Simulation summary

As4 S1 Y5 (Immm, No. 71) by r2SCAN meta-GGA -> magnetic moment per atom 0.00 μB per atom
Ca1 Ga2 Te4 (I422, No. 97) by r2SCAN meta-GGA -> magnetic moment per atom 0.00 μB per atom
beta-CuSCN (R3m, No. 160) by HSE06 hybrid DFT -> magnetic moment per atom 0.00 μB per atom
Ba2HfIrO6 (Fm-3m) by r2SCAN meta-GGA -> magnetic moment per atom 0.10 μB per atom